PbWO₅ (space group Pm) by DFT (r2SCAN) => mean distance from the Pb site to its 6 nearest neighbours 2.201 Å
Pb₄SSeTe₂ (space group C2/m) by DFT (LDA) => mean distance from the Pb site to its 6 nearest neighbours 3.086 Å
Pb₂HfGeSi₂N₈ (space group Cm) by DFT-PBEsol => mean distance from the Pb site to its 6 nearest neighbours 2.262 Å
Mn₂Rh₂SbPb₃ (space group Pm) by DFT-PBE => mean distance from the Pb site to its 6 nearest neighbours 2.839 Å
PbGe3Se2Te2 (space group C2/m) by DFT-PBEsol => mean distance from the Pb site to its 6 nearest neighbours 3.054 Å
PbMnTe₂ (space group C2/m) by DFT-PBE => mean distance from the Pb site to its 6 nearest neighbours 3.267 Å
Sn₂Pb₃SSe₄ (space group Cm) by DFT (r2SCAN) => mean distance from the Pb site to its 6 nearest neighbours 3.069 Å
PbSnS₂ (space group P2₁/c) by DFT (LDA) => mean distance from the Pb site to its 6 nearest neighbours 2.959 Å
Pb₄IBr₇ (space group Cm) by DFT (r2SCAN) => mean distance from the Pb site to its 6 nearest neighbours 3.067 Å
Pb₃SeTe₂ (space group C2/m) by DFT (r2SCAN) => mean distance from the Pb site to its 6 nearest neighbours 3.210 Å